First-principles data

Calculations on an O atom (bonded to 3 In and 1 Zn at 1.92 to 2.33 Å) in amorphous InGaZnO4 of low density (5.53 g/cm³) (defect-free, quenched sample 8) with r2SCAN meta-GGA (remark: such values missed their lab check; a learned potential made the glass; the sign means little, as η is near 1) yield a ¹⁷O quadrupolar coupling constant C_Q of -1.89 MHz and a quadrupolar asymmetry of 0.97.